HSE06 run on hexagonal GaZr4PN2 (P-6m2), (11-20) face, 6.6 Å thin film (remark: doubtful: it includes the strain energy of another functional's geometry) finished: E_surf = 1.90 J/m2
r2SCAN+D3(BJ)-ATM run on Mg2SiO4 (Fd-3m), Rh substituting for Mg, 1 in 8 finished: calculated E_LUMO − E_HOMO = 0.125 eV
PBEsol run on hexagonal Ti3Hf3Ge2Si (P-62m), (10-10) face, 18.1 Å thin film finished: E_surf = 2.42 J/m2
HSE06 run on PbPtHf, film, in (110) orientation,, around 11 angstroms thick, outermost lead swapped out for germanium finished: WF = 4.03 eV
SevenNet-l3i5 (machine-learned potential) run on trigonal NiTi3S6 (P-31c), Ni-site Co, substitution level 1/4 finished: substitutional energy = 0.04 eV
PET-OMat-S (machine-learned potential) run on SrPt2InSb (P21/m) finished: formation energy from the elements = -0.76 eV atom⁻¹
HSE06 run on monoclinic In2Ag2SiS6 (Cc), neutral Si-on-S antisite (site 2 of 6), 44-atom simulation cell finished: calculated largest Eg near the Fermi energy = 0.936 eV, calculated E_LUMO − E_HOMO = 0.936 eV; vs experiment: undoped In2Ag2SiS6 (monoclinic, Cc): band gap 2.41 eV
WC run on CsAgCl2 (P4/nmm), (100) surface, 9.9 Å film finished: CBM depth below vacuum = 3.08 eV